When Ni4P2Sc (P42/mnm) is calculated with the RPA on formation and cohesion (on r²SCAN's orbitals), the RPA formation energy is -0.77 eV atom⁻¹ and the atomisation energy per atom within the random phase approximation (RPA) is 4.72 eV atom⁻¹.
When Ba2CuSe3 (Pnma) is calculated with r²SCAN, the volume is 29.2 Å³ per atom.
When manganese silicon nitride (MnSiN2) (I-42d) (double counting: fixed, bands: r2scan, kelvin: 600) is calculated with r²SCAN+DMFT at 600 K with a fixed double counting, the magnetic-ion contribution to the states at the poorer edge of the DMFT gap (0 if there is no gap or a wide band sets it) is 41 % and the DMFT average long-lived local moment per Mn atom is 4.52 μB.
When Li2Co(PO4)F (Pnma) is calculated with r²SCAN+U, the max. atomic moment is 2.61 μB, the μ_0M_s is 0.00 T and the energy gain of the FM state over the most stable alternative spin configuration is -5 meV per magnetic atom.
When NiPd2 (P-3m1) is calculated with r²SCAN+rVV10, the net magnetic moment μ is 0.00 μB per atom.
We ran r²SCAN+U on Ba3LaMo3O12 (R3c) (remark: the magnetic order is undecided) and found that its max. atomic moment is 0.40 μB, its μ_0M_s is 0.00 T and its energy gain of the FM state over the most stable alternative spin configuration is -2 meV per magnetic atom.
When the (201) facet of Cs2HgSnTe4 (I-42m) is calculated with r²SCAN+rVV10, the γ_surf is 0.32 J/m2.
When the (01-11) facet of CrNaTe2 (P-3m1) is calculated with r²SCAN, the γ_surf is 0.45 J/m2.
When Nb3N2 (P63/mcm) is calculated with r²SCAN, the E_form is -0.94 eV atom⁻¹.
When La3Sn (Pm-3n) is calculated with r²SCAN, the E_form is -0.47 eV atom⁻¹.
We ran r²SCAN+U on Co3Cu2O5 (P-3m1) and found that its ρ_calc is 6.20 g/cc, its energy relative to the most stable decomposition products is 81 meV per atom and its density of states at the Fermi energy is 0.20 per eV per atom.
We ran r²SCAN on AgBSe2 (I-42d) and found that its volume is 19.1 Å³ per atom.